First-principles data

α-Al2O3 in R-3c, C on Al's site next to Y on Al's site, charge +2, C1 symmetry, local vibrational mode: the 2nd highest of 3 by HSE06 at r²SCAN's lattice (remark: its lab check passed, but had no case like this) -> harmonic wavenumber 1448 cm-1
α-cristobalite SiO2(101) surface with 4.9 single silanol groups per nm², band of the Si-O stretch of O bonded to In and Si (one mode per cell) at the reacting site before the step In-O-H* + HfCl4 → In-O-HfCl3* + HCl (earlier: InMe3 binds at O-H and loses Me as CH4, then H2O replaces the grafted group's Me with OH, releasing CH4 (twice)), 1.6 nm² supercell by DFT (PBEsol) (remark: such values missed their lab check in r2SCAN+rVV10) -> harmonic wavenumber 1018 cm-1
a-InGaZnO4 surface at a coverage of 6.9 OH/nm², band of the bend of OH bonded to Ga and In (the 2nd highest in wavenumber of 3 such; one mode per cell) at the reacting site before the step O-H* + AlMe3 → O-AlMe2* + CH4, 1.2 nm² supercell by DFT (PBEsol) (remark: such values missed their lab check in r2SCAN+rVV10; one small patch, and a learned potential made the glass) -> harmonic wavenumber 923 cm-1
HfO2(001) (monoclinic, hydroxylated, 7.6 bridging OH/nm²), band of the Hf-Cl stretch of Cl bonded to Hf (one mode per cell) at the reacting site after the step O-H* + (O)2HfCl2* → (O)3HfCl* + HCl (earlier: HfCl4 binds at O-H and loses Cl as HCl, then the grafted group loses Cl as HCl to another O-H; one surface proton had also moved), 1.1 nm² supercell by r²SCAN+rVV10 (remark: such values missed their lab check in r2SCAN+rVV10; the product may have lower forms) -> harmonic wavenumber 373 cm-1, harmonic wavenumber with D in place of H 370 cm-1